formula; case; theory; nearest-neighbor Co–C distance (3 C atoms) [Å]; Co–C bond-stretching force constant (3 nearest C neighbours) [eV/Å²]; 4th shortest Co–C interatomic distance [Å]; bond-stretching force constant k between Co and its 4th closest C atom [eV/Å²]
4H-carborundum; Co_{Si} center, 4H, Si(h) site, charge state -2, 3 unpaired electrons; r²SCAN; 2.00; 7.1; 2.01; 7.0